Simulation summary

When RbRuH2Cl8 in P-1 is calculated with r2SCAN+rVV10 shifted to the HSE06 gap, the computed absorption onset relative to the band gap is 0.03 eV, the direct absorption onset at α = 10 μm⁻¹ is 2.08 eV and the ideal PCE at 0.5 μm absorber thickness (direct transitions only) is 23.0 %. When NaTlFe2I8 in C2/m is calculated with r2SCAN+U+rVV10 shifted to the HSE06 gap, the computed absorption onset relative to the band gap is 0.10 eV, the direct absorption onset at α = 10 μm⁻¹ is 2.28 eV, the α at 589 nm (direct transitions only) is 0.22 per μm and the ideal PCE at 0.5 μm absorber thickness (direct transitions only) is 19.0 %. When SrCd$_{4}$O$_{5}$ in I4/m is calculated with r2SCAN shifted to the HSE06 gap, the computed absorption onset relative to the band gap is 1.05 eV, the direct absorption onset at α = 10 μm⁻¹ is 3.22 eV, the α at 589 nm (direct transitions only) is 0.00 per μm and the ideal PCE at 0.5 μm absorber thickness (direct transitions only) is 6.7 %. We ran r2SCAN+rVV10 shifted to the HSE06 gap on RhTeBr in P3m1 and found that its computed absorption onset relative to the band gap is 0.62 eV, its direct absorption onset at α = 10 μm⁻¹ is 2.13 eV, its α at 589 nm (direct transitions only) is 7.8 per μm and its ideal PCE at 0.5 μm absorber thickness (direct transitions only) is 13.9 %. We ran r2SCAN+U shifted to the HSE06 gap on Sr3CoTaO7 in Aea2 and found that its computed absorption onset relative to the band gap is 0.54 eV, its direct absorption onset at α = 10 μm⁻¹ is 3.79 eV, its α at 589 nm (direct transitions only) is 0.00 per μm and its ideal PCE at 0.5 μm absorber thickness (direct transitions only) is 3.3 %. We ran r2SCAN+rVV10 shifted to the HSE06 gap on tungsten diselenide in P$\bar{6}$m2 and found that its computed absorption onset relative to the band gap is 0.36 eV, its direct absorption onset at α = 10 μm⁻¹ is 2.12 eV, its α at 589 nm (direct transitions only) is 9.3 per μm and its ideal PCE at 0.5 μm absorber thickness (direct transitions only) is 18.2 %. When Sr$_{6}$Au$_{2}$N$_{3}$Cl in P$\bar{3}$m1 is calculated with r2SCAN shifted to the HSE06 gap, the computed absorption onset relative to the band gap is 0.02 eV, the direct absorption onset at α = 10 μm⁻¹ is 2.31 eV, the α at 589 nm (direct transitions only) is 7.8 per μm and the ideal PCE at 0.5 μm absorber thickness (direct transitions only) is 30.8 %. We ran r2SCAN shifted to the HSE06 gap on La$_{5}$O$_{2}$NS$_{4}$ in C2/m and found that its computed absorption onset relative to the band gap is 0.61 eV, its direct absorption onset at α = 10 μm⁻¹ is 3.47 eV, its α at 589 nm (direct transitions only) is 0.00 per μm and its ideal PCE at 0.5 μm absorber thickness (direct transitions only) is 4.4 %. When RbK3Cd2Sn2 in Pm is calculated with r2SCAN shifted to the HSE06 gap, the computed absorption onset relative to the band gap is 0.34 eV, the direct absorption onset at α = 10 μm⁻¹ is 1.56 eV, the α at 589 nm (direct transitions only) is 49 per μm and the ideal PCE at 0.5 μm absorber thickness (direct transitions only) is 5.8 %. We ran r2SCAN+rVV10 shifted to the HSE06 gap on BaAg$_{2}$SnTeSe$_{3}$ in P1 and found that its computed absorption onset relative to the band gap is 0.88 eV, its direct absorption onset at α = 10 μm⁻¹ is 2.46 eV, its α at 589 nm (direct transitions only) is 3.1 per μm and its ideal PCE at 0.5 μm absorber thickness (direct transitions only) is 15.2 %. We ran r2SCAN+rVV10 shifted to the HSE06 gap on C$_{32}$H$_{34}$N$_{4}$O$_{10}$ in P$\bar{1}$ and found that its computed absorption onset relative to the band gap is 0.04 eV, its direct absorption onset at α = 10 μm⁻¹ is 3.21 eV, its α at 589 nm (direct transitions only) is 0.00 per μm and its ideal PCE at 0.5 μm absorber thickness (direct transitions only) is 7.8 %. We ran r2SCAN+rVV10 shifted to the HSE06 gap on Ba$_{2}$LaInS$_{5}$ in Cmc2$_{1}$ and found that its computed absorption onset relative to the band gap is 0.15 eV, its direct absorption onset at α = 10 μm⁻¹ is 3.83 eV, its α at 589 nm (direct transitions only) is 0.00 per μm and its ideal PCE at 0.5 μm absorber thickness (direct transitions only) is 9.2 %. When MnSc2TeO8 in Cmmm is calculated with r2SCAN+U shifted to the HSE06 gap, the computed absorption onset relative to the band gap is 0.46 eV, the direct absorption onset at α = 10 μm⁻¹ is 3.75 eV, the α at 589 nm (direct transitions only) is 0.00 per μm and the ideal PCE at 0.5 μm absorber thickness (direct transitions only) is 6.5 %. We ran r2SCAN shifted to the HSE06 gap on Au$_{3}$P$_{11}$ in Cm and found that its computed absorption onset relative to the band gap is 0.66 eV, its direct absorption onset at α = 10 μm⁻¹ is 2.05 eV, its α at 589 nm (direct transitions only) is 13 per μm and its ideal PCE at 0.5 μm absorber thickness (direct transitions only) is 16.4 %. We ran r2SCAN+rVV10 shifted to the HSE06 gap on NbOCl2 in C2 and found that its computed absorption onset relative to the band gap is 0.20 eV, its direct absorption onset at α = 10 μm⁻¹ is 3.39 eV, its α at 589 nm (direct transitions only) is 1.3 per μm and its ideal PCE at 0.5 μm absorber thickness (direct transitions only) is 13.3 %. We ran r2SCAN+rVV10 shifted to the HSE06 gap on rhenium(III) bromide in R$\bar{3}$m and found that its computed absorption onset relative to the band gap is 0.02 eV, its direct absorption onset at α = 10 μm⁻¹ is 1.51 eV, its α at 589 nm (direct transitions only) is 1.0 per μm and its ideal PCE at 0.5 μm absorber thickness (direct transitions only) is 30.6 %.